Formula & Symmetry & Method & Remark & Formation energy [eV/atom] \\
\hline
monoclinic Mg3ZnSe4 & C2/m & PBEsol+D3(BJ) & doubtful: it includes the strain energy of another functional's geometry & -1.05 \\
monoclinic Ge3Si3N8 & Pm & PET-OMat-S (machine-learned potential) & - & -0.62 \\
CGe2Si7 & R3m & PBE & - & 0.21 \\
monoclinic KAuH2O2 & Pm & PBEsol & - & -0.78 \\
HfNb3S4O4 & Cmmm & PBE & - & -1.79 \\
orthorhombic SnZnO2 & Imma & rev-vdW-DF2 & - & -1.29 \\
orthorhombic Al4PAs3 & Amm2 & SevenNet-0 (machine-learned potential) & - & -0.53 \\
trigonal InGaAlN3 & P3m1 & PET-OMat-S (machine-learned potential) & - & -0.56 \\